compound & symmetry & functional & hole effective mass (harmonic mean over directions) [m_0] & largest normal-mode wavenumber at the simulation cell's Brillouin-zone center [1/cm] \\
\hline
Ca2S5O & C2 & GGA-PBEsol & 0.616 & 645.3 \\